{"compound": "In dangling bond (backed by two As and two O) with added H near the interface of Al2O3 on In-terminated InAs(001)", "system": "1.0 Å into the InAs from interface 1, its upper cation-terminated (001) face against Al₂O₃", "method": "HSE06 hybrid DFT", "remark": "one site in one model; a lower structure may be missing; a form with H as a separate proton is probably lower; not checked against measurements", "binding energy of H relative to an interstitial H 7.0 Å into the InAs, E_F at the VBM of InAs (positive = bound) [eV]": -1.4, "binding energy of H (positive for bound) referenced to the H interstitial 7.0 Å deep in InAs, E_F at midgap of InAs [eV]": -1.16}
{"compound": "reaction Ni(CH3N(CH3)CH2C(CH3)O)(dmap)* → Ni(dmap)* + CH3N(CH3)CH2C(CH3)O* on Ni(111)", "system": "dmap: 1-dimethylamino-2-propoxide", "method": "RPBE//rev-vdW-DF2", "remark": "no saddle was found on the path", "E_a along the proposed path (from the adsorbed reactant) [eV]": 0.49}
{"compound": "a-InGaZnO (In:Ga:Zn = 2:3:1)", "system": "Ga atom (bonded to 4 O; to 5 O without the defect; 2.14 Å from the defect) at an O vacancy holding one H (charge -1; as H on metal; the missing O was bonded to 1 In, 1 Ga and 2 Zn; nearest metals Zn at 1.8 Å, Zn at 1.9 Å, Ga at 2.1 Å, In at 2.4 Å and In at 3.4 Å)", "method": "HSE06 on r²SCAN geometries", "remark": "such values missed their lab check; a learned potential made the glass; metals trap two of the electrons, and in HSE06 such forms are almost never as stable as charge +1", "C_Q (e²qQ/h) of ⁷¹Ga [MHz]": 48.6}
{"compound": "ordered Hf₀.₅Zr₀.₅O₂", "space_group": "Pc", "system": "Sc–Ta defect pair (Sc_{Hf}–Ta_{Hf}), polar orthorhombic phase, Hf and Zr in alternate (001) planes, charge +1, spin 1/2, about C1 symmetry, nucleus: O with 2 Hf at 2.04 to 2.22 Å and 1 Zr at 2.15 Å, 2.56 Å from the atom with the most spin", "method": "PBEsol on HSE06 geometries", "isotropic hyperfine interaction with the oxygen-17 nucleus [MHz]": -10.8, "axial component of the ¹⁷O hyperfine tensor, (A∥ − A_iso)/2 [MHz]": -22.4, "nuclear quadrupole coupling constant of ¹⁷O [MHz]": 1.88, "spin density integrated over the atom's Voronoi cell [electrons]": 0.143}